CdZnTe$_{2}$ (space group P-4m2), V$_{Te}^{0}$, 32-atom host supercell
functional: DFT (PBEsol)
mean outward shift of the defect site's first shell of neighbours: -0.117 Å
largest shift of a host atom: 0.855 Å

Zr$_{2}$CN (space group Pmmm), V$_{C}^{0}$, 32-atom supercell under +3% (100) biaxial strain ({110} of the parent cubic lattice)
functional: DFT (PBEsol)
mean outward shift of the defect site's first shell of neighbours: 0.098 Å
largest shift of a host atom: 0.125 Å

TiPdSi2 (space group Pmc21), neutral Ti vacancy, 32-atom cell
functional: DFT (PBEsol)
mean outward shift of the defect site's first shell of neighbours: -0.078 Å
largest shift of a host atom: 0.132 Å

In$_{3}$AsSb$_{2}$ (space group P3m1), V$_{In}^{0}$ (next to 4 Sb), 24-atom host supercell
functional: DFT (PBEsol)
mean outward shift of the defect site's first shell of neighbours: -0.484 Å
largest shift of a host atom: 0.550 Å

NbMo$_{2}$S$_{3}$Se$_{3}$ (space group P3m1), V$_{S}^{0}$ (site 1 of 3), 36-atom host supercell
functional: PBE+D3(BJ)
mean outward shift of the defect site's first shell of neighbours: 0.038 Å
largest shift of a host atom: 0.043 Å

TaNb$_{7}$N$_{8}$ (space group Fmm2), V$_{Nb}^{0}$ (site 1 of 4), 32-atom host supercell
functional: r2SCAN meta-GGA
mean outward shift of the defect site's first shell of neighbours: 0.097 Å
largest shift of a host atom: 0.144 Å

Mo$_{2}$SSe$_{2}$Te (space group P3m1), Mo$_{Se}^{0}$ (site 2 of 2), 24-atom host supercell
functional: rev-vdW-DF2
mean outward shift of the defect site's first shell of neighbours: -0.086 Å
largest shift of a host atom: 0.087 Å

Ti$_{5}$Ge$_{3}$ (space group P6$_{3}$/mcm), V$_{Ti}^{0}$ (8-fold site), 32-atom host supercell
functional: DFT (PBEsol)
mean outward shift of the defect site's first shell of neighbours: -0.064 Å
largest shift of a host atom: 0.094 Å

Al$_{4}$SeS$_{3}$ (space group P3m1), V$_{Al}^{0}$ (site 3 of 4), 32-atom host supercell
functional: PBE+D3(BJ)
mean outward shift of the defect site's first shell of neighbours: -0.635 Å
largest shift of a host atom: 1.253 Å

WC-type niobium mononitride, V$_{Nb}^{0}$, 36-atom host supercell
functional: DFT (PBEsol)
mean outward shift of the defect site's first shell of neighbours: 0.113 Å
largest shift of a host atom: 0.160 Å

TiSnS$_{4}$ (space group I-4), V$_{Ti}^{0}$, 30-atom host supercell
functional: DFT-LDA
mean outward shift of the defect site's first shell of neighbours: -0.625 Å
largest shift of a host atom: 0.917 Å

RhPtAl2 (space group P4/mmm), neutral Pt vacancy, under -2.25% of biaxial strain in the (001) plane, 32-atom cell
functional: DFT (PBEsol)
mean outward shift of the defect site's first shell of neighbours: -0.082 Å
largest shift of a host atom: 0.082 Å

rutile CrO2 (space group P42/mnm), neutral Cr vacancy, 24-atom cell
functional: DFT (PBE)
mean outward shift of the defect site's first shell of neighbours: 0.177 Å
largest shift of a host atom: 0.231 Å

dicobalt phosphide (Co$_{2}$P) (space group I4/mmm), V$_{P}^{0}$, +1.5% biaxial strain in the (001) plane, 24-atom supercell
functional: DFT (PBEsol)
mean outward shift of the defect site's first shell of neighbours: -0.059 Å
largest shift of a host atom: 0.059 Å

Si4Ge3Sn (space group P3m1), neutral Si-on-Sn antisite, 32-atom cell
functional: DFT (PBEsol)
mean outward shift of the defect site's first shell of neighbours: -0.156 Å
largest shift of a host atom: 0.192 Å

delta-Pd$_{2}$Al$_{3}$ (space group P-3m1), Al$_{Pd}^{0}$, 30-atom host supercell
functional: r2SCAN meta-GGA
mean outward shift of the defect site's first shell of neighbours: 0.051 Å
largest shift of a host atom: 0.175 Å

InAlPSb (space group P-4m2), V$_{P}^{0}$ (next to 4 Al), 32-atom host supercell
functional: DFT (PBEsol)
mean outward shift of the defect site's first shell of neighbours: -0.275 Å
largest shift of a host atom: 0.533 Å

GaAlP$_{2}$ (space group Cm), V$_{P}^{0}$ (site 2 of 6), 36-atom host supercell
functional: r2SCAN meta-GGA
mean outward shift of the defect site's first shell of neighbours: -0.128 Å
largest shift of a host atom: 0.315 Å

LaRh$_{3}$B$_{2}$ (space group P6/mmm), V$_{La}^{0}$, 36-atom host supercell
functional: r2SCAN meta-GGA
mean outward shift of the defect site's first shell of neighbours: -0.038 Å
largest shift of a host atom: 0.505 Å

HfNb$_{2}$CN$_{2}$ (space group P-3m1), Nb$_{Hf}^{0}$, 24-atom host supercell
functional: DFT (PBEsol)
mean outward shift of the defect site's first shell of neighbours: 0.032 Å
largest shift of a host atom: 0.080 Å

HfGeTe$_{4}$ (space group Cmc2$_{1}$), V$_{Te}^{0}$ (site 2 of 4), 36-atom host supercell
functional: PBE+D3(BJ)
mean outward shift of the defect site's first shell of neighbours: -0.565 Å
largest shift of a host atom: 1.997 Å

GaAl4P3As2 (space group Cm), neutral P-on-As antisite (next to 1 Al and 3 Ga), 30-atom cell
functional: DFT (PBEsol)
mean outward shift of the defect site's first shell of neighbours: -0.065 Å
largest shift of a host atom: 0.069 Å

CoFe (space group R-3m), Fe$_{Co}^{0}$, 32-atom host supercell
functional: DFT (PBE)
mean outward shift of the defect site's first shell of neighbours: 0.022 Å
largest shift of a host atom: 0.022 Å

ZnS (space group P42/mnm), neutral S vacancy, 32-atom cell
functional: DFT (PBEsol)
mean outward shift of the defect site's first shell of neighbours: -0.240 Å
largest shift of a host atom: 0.711 Å